Computed values

Ti at the Σ17 (410)[001] symmetric tilt grain boundary in fcc Cu (one solute atom per 0.79 nm²) was studied in PBEsol (remark: only its sign in r2SCAN was checked against measurements), where its Rice-Wang change in the work of separation per solute atom (negative if embrittling) (solute left where the cleavage finds it) equals 1.08 eV. the gas-phase dissociation Ga(iPr)2 → Ga(iPr) + iPr was studied in CCSD(T)//ωB97X-D3(BJ) (remark: not checked against measurements), where its bond dissociation energy at 0 K equals 1.11 eV. the aqueous oxidation of the Si-Si bond of Si(SiH3)(CH3)(OH)-SiH3 (a cluster model of silicon with carbon) by HO2⁻ (3 further explicit waters, etchant at 1 mol/L, multistep oxidation) was studied in ωB97M-V/SMD//B3LYP-D4 (remark: this method missed its lab check), where its Gibbs energy barrier at 25 °C (largest rise from the reactants or any minimum reached first) equals 35.6 kJ/mol, its log10 of the Eyring rate per bond in s⁻¹ (25 °C, 1 mol/L of etchant) equals 6.6 and its log10 of the second-order Eyring rate constant per bond in L mol⁻¹ s⁻¹ (25 °C, dilute limit) equals 8.1. Slip by 1/2[1-10] on the (111) plane in silicon [Fd-3m, cubic] (in the shuffle set, with 10×10²⁰ free holes per cm³) was studied in r2SCAN, where its slip vector length equals 3.850 Å. Within r2SCAN, a Zn atom (with a share of the trapped electrons; neighbours O at 1.91, 2.01 and 2.04 Å; nearest metal Ga at 2.50 Å; 3.28 Å from the defect) at interstitial H (charge -1; as a hydroxyl; nearest metals Zn at 2.5 Å, Zn at 2.5 Å, Zn at 2.5 Å, Zn at 2.6 Å and Zn at 3.1 Å) in non-crystalline In–Ga–Zn oxide with [In]:[Ga]:[Zn] = 1:1:4 (remark: not checked against measurements; a learned potential made the glass; metals trap two of the electrons, and in HSE06 such forms are almost never as stable as charge +1; without the cell's charged background, about 0.2 eV higher per unit of positive charge; with the core hole its sign may differ) is found to have an initial-state Zn 1s binding-energy shift (relative to its element's mean in the defect-free film) of 0.58 eV and an initial-state Zn 1s binding-energy shift (relative to the same atom without the defect) of 0.67 eV. Within r2SCAN-D4/SMD//B3LYP-D4, B-N bond breaking by OH⁻(aq) in SiBN modeled as a B(OH)<sub>2</sub>-NHSiH<sub>3</sub> cluster (3 further explicit waters, etchant at 1 mol/L, associative path) (remark: this method missed its lab check) is found to have a Gibbs energy barrier at 25 °C (largest rise from the reactants or any minimum reached first) of 55.4 kJ/mol and a log10 of the Eyring rate per bond in s⁻¹ (25 °C, 1 mol/L of etchant) of 3.1. tetragonal (P42/nmc) ZrO2 with Al on 6.25% of the cation sites and compensating vacancies on 1.56% of the O sites (clamped to the polar phase's (111) plane at +1% biaxial strain, in its own lowest orientation, one quasi-random Zr30Al2O63 cell) was studied in LDA (remark: the same calculation in r2SCAN+rVV10 missed its lab check), where its mean static permittivity (at fixed strain) equals 48.7, its static permittivity normal to the film (at fixed strain, with its fourfold axis at about 55° to the film's normal) equals 40.2, its lowest principal static permittivity (at fixed strain) equals 21.3, its middle principal static permittivity (at fixed strain) equals 50.6 and its highest principal static permittivity (at fixed strain) equals 74.3. EtI adsorbed on α-cristobalite SiO2(101) with 4.9 single silanols per nm² (coverage 0.61 per nm², intact) was studied in rev-vdW-DF2//r2SCAN+rVV10 (remark: the same calculation in r2SCAN+rVV10 missed its lab check), where its adsorption energy (negative if bound) equals -0.46 eV. Within r2SCAN, the (33-62)[1-100] STGB in hcp Ru (remark: this method missed its lab check) is found to have a grain boundary energy of 1.936 J/m² and an excess volume per area of 0.29 Å. the gas-phase dissociative electron attachment e⁻ + PH2 → PH⁻ + H was studied in ωB97M-V//ωB97X-D3(BJ) (remark: not checked against measurements), where its thermochemical threshold energy at 0 K equals 2.28 eV. a free-standing (100) slab of polar orthorhombic (Pca21) HfO<sub>2</sub> with 8 cation layers (polar axis c, with 2 × (O replaced by 2 F) on each face per 25 Å² cell) was studied in HSE06 on r2SCAN+rVV10 geometries (remark: not checked against measurements; the k-mesh can miss a band edge), where its ionisation energy (mean of both faces) equals 10.41 eV, its electron affinity (mean of both faces) equals 4.20 eV and its calculated band gap (counting any surface states) equals 6.21 eV. Within RPBE, substitutional Ta on the Al sublattice paired with a single Al vacancy in tantalum trialuminide [I4/mmm, tetragonal] (D022 structure) (remark: not checked against measurements) is found to have a binding energy (positive if they attract) (Al vacancy and Ta on Al's site) of 0.26 eV. Within RPBE on rescaled rev-vdW-DF2 geometries, outward diffusion of N at the Al-terminated θ-CuAl2(001) surface (the most weakly bound atom of an adsorbed layer of 5.5 N atoms/nm² (4 per cell), with the others left on the surface, from its most stable site 2.15 to 4.3 Å deep to that up to 2.15 Å deep) (remark: not checked against measurements) is found to have an overall barrier (without zero-point energy) of 1.00 eV. C<sub>9</sub>La<sub>7</sub>Os<sub>4</sub> [C2/m, monoclinic] (r2SCAN structure, axes b < c < a) was studied in HSE06, where its product ρλ of resistivity and mean free path (constant mean free path, from the conductivity's mean over directions) equals 70.4 ×10⁻¹⁶ Ω m². monoclinic (P21/c) Hf0.5Zr0.5O2 with Sc on 12.5% of the cation sites and Ta on 12.5% of the cation sites (stress-free, one quasi-random Hf12Zr12Sc4Ta4O64 cell) was studied in r2SCAN+rVV10, where its mean Bader charge of Sc equals 2.12 e, its mean Bader charge of Hf equals 2.72 e, its mean Bader charge of Zr equals 2.68 e, its mean Bader charge of Ta equals 3.04 e and its mean Bader charge of O equals -1.34 e. Within HSE06, an N dangling bond (backed by two Si) near the interface of Si4O5N2 on Si(001) (4.6 Å into the amorphous Si4O5N2 from interface 2, total charge 0, reaction: N• + H2 → N-H + H) (remark: one path at one site in one model; not checked against measurements) is found to have an energy of the transition state relative to the neutral dangling bond alone and H2 in the gas of 0.30 eV, an energy of the final state relative to the neutral dangling bond alone and H2 in the gas of -0.49 eV and a reaction energy from separated reactants to separated products of -0.50 eV.